{"compound": "wurtzite GaN", "space_group": "P63mc", "system": "B on Ga's site next to a vacancy of Ga, net spin 1 μB at charge -2 and 0 μB at charge -3", "method": "hybrid DFT (HSE06)", "(2-/3-) defect level above the top of the valence band [eV]": 2.29, "(2-/3-) defect level below the bottom of the conduction band [eV]": 0.92}
{"compound": "O_i in amorphous InGaZnO₄ generated with a cooling rate of 270 K/ps", "system": "where the defect of charge 0 is a peroxide species, first O coordinated to Ga at 1.95 Å and Zn at 2.02 Å, second to Zn at 1.95 Å and In at 2.15 Å", "method": "hybrid DFT (HSE06)", "remark": "a learned potential made the glass; not checked against measurements, and a related check on crystals missed; one site in one model", "(0/2-) defect level above the top of the valence band [eV]": 1.54}
{"compound": "HfZrO4", "space_group": "Pc", "system": "Al on Hf's site next to F on O's site, an ordered alloy, in its lowest form at each charge", "method": "DFT (r2SCAN)", "remark": "one charge would lose its carrier to a band; not checked against measurements", "(0/-) defect level above the top of the valence band [eV]": 4.57, "d(ET − EV)/dp, 0/-1 level [meV/GPa]": 17, "∂(E_CBM − ε(0/-1))/∂P [meV/GPa]": -4}
{"compound": "InAl₇N₈", "space_group": "Cm", "system": "substitutional Be impurity at the In site, chemically ordered alloy", "method": "DD-RSH-CAM", "remark": "a lower state may be missing; this method missed its lab check", "(3+/0) defect level above the top of the valence band [eV]": 0.54, "(3+/0) defect level below the bottom of the conduction band [eV]": 4.69, "(0/-) defect level above the top of the valence band [eV]": 1.72, "(0/-) defect level below the bottom of the conduction band [eV]": 3.51}